At the mBEEF level, Sb-site S (S_Sb) in a sheet of SbSeO (on 1 of 10 sublattice sites) (remark: doubtful) shows an electron affinity of 4.6 eV. At the HSE06 hybrid DFT level, Se-site Sb (Sb_Se) in Rb₂Cd₂OSe₂ (space group C2/m) (on 1 of 8 sublattice sites) (remark: doubtful: it includes the strain energy of another functional's geometry) shows a substitution energy E_sub of 2.7 eV. At the mBEEF level, Al-site Ga (Ga_Al) in NaAlI₄ (space group I4̄) (on 1 of 8 sublattice sites) (remark: doubtful: it includes the strain energy of another functional's geometry) shows a substitution energy E_sub of 1.0 eV. According to HISS, Sr₂MgIn₇ (space group P4̄m2) has a mean density of states in a window of roughly ±0.4 eV centred on EF of 0.229 states/eV per atom. According to DFT (PBEsol), Ti₈Si₂C₃N (space group Cm) has a V/N of 12 A^3/atom. According to MACE-MPA-0 (machine-learned potential), FePd₂Ni₆ (space group C2/m) has a ΔEf of 0.0 eV/atom. At the PET-MAD-S 1.6 (machine-learned potential) level, the (101̄0) surface of Pd₂Bi (space group P6̄2m) (13.3 Å thick layer) shows a surface energy σ of 0.9 J/m^2. According to DFT-LDA, SrSiAs₂ (space group I4̄2d) has a calculated energy band gap of 0.7 eV. At the HSE06 hybrid DFT level, NdAgSn (space group P6₃mc) shows a net magnetic moment μ of 1.2 μB per atom. At the HSE06 hybrid DFT level, Ti-site Na (Na_Ti) in delta′-Ti₂N (on 1 of 20 sublattice sites) (remark: doubtful: it includes the strain energy of another functional's geometry) shows a substitution energy E_sub of 3.7 eV. According to HSE06+BSE, ilmenite-type MgSnO₃ has a n(589 nm) with excitonic effects of 2.020. According to r2SCAN meta-GGA, the (112̄0) surface of wurtzite AlP (7.7 Å thick layer) has a surface energy σ of 0.9 J/m^2. According to DFT-LDA, a neutral H interstitial defect (Hᵢ) in Pt₂B (space group Fddd) (24-site supercell, μ_B at the B-rich limit) (remark: doubtful: it includes the strain energy of another functional's geometry) has a formation energy of 0.1 eV. At the TM level, Pb-site Sr (Sr_Pb) in NaAuPbTe₂ (space group P1̄) (on 1 of 6 sublattice sites) shows a calculated width of the largest electronic gap close to EF of 1.278 eV and a calculated electronic gap between occupied and empty levels of 1.278 eV. According to HSE06 hybrid DFT, Cd2Pt2SiGe (space group Pmc21) has a mean density of states in a window of roughly ±0.4 eV centred on EF of 0.245 states/eV per atom. At the DFT (PBEsol) level, the (010) surface of Tl₄InI₅ (space group Immm) (3.4 Å thick layer) shows an ionization potential (IP) of 5.0 eV. At the TASK level, the (112̄0) surface of YPdAs (space group P6₃mc) (6.4 Å thick layer) shows an ionization potential (IP) of 3.8 eV. At the PBEsol+D3 level, Sr-site Na (Na_Sr) (14-fold site) in Sr₅Bi₂O₂ (space group P4/mmm) (on 1 of 20 sublattice sites) shows a substitution energy E_sub of 2.0 eV. According to r2SCAN meta-GGA, Te substituting for As in BiAsSe (space group Pnma) (1 in 8) has a substitution energy E_sub of 0.2 eV. At the r2SCAN meta-GGA level, Fe₂Co₁₉Pd₉ (space group P31m) (dopants on nearby sites) shows a mean density of states in a window of roughly ±0.4 eV centred on EF of 0.818 states/eV per atom, a spin polarisation of the electronic states near the Fermi level of -67.13 %, a total spin moment per cell of 44.16 μB, a largest local spin magnetic moment μ_spin of 3.200 μB and a pair association energy (negative favors association) of 0.060 eV. According to EAM (force field), CoNi₃Cu₃ (space group R3m) has a compression modulus of 149 GPa. According to GAM, Ta2VMn2Co (space group Cmcm) has a ΔEf of 0.0 eV/atom. At the HSE06 hybrid DFT level, Hg3Zn3S4Se2 (space group Cm) shows a calculated width of the largest electronic gap close to EF of 1.263 eV and a calculated electronic gap between occupied and empty levels of 1.263 eV. At the SOGGA11 level, a neutral Ir vacancy (site 2 of 3) in W2Ru3Ir3 (space group Pm) (32-atom cell) shows a mean density of states in a window of roughly ±0.4 eV centred on EF of 0.641 states/eV per atom.